compound; theory; remark; thermodynamic threshold (T = 0 K) [eV]
the gas-phase ion-pair formation e⁻ + WO(NMe2) → WO⁻ + NMe2⁺ (rearranged) + e⁻; CCSD(T)//ωB97X-D3(BJ); not checked against measurements; 8.25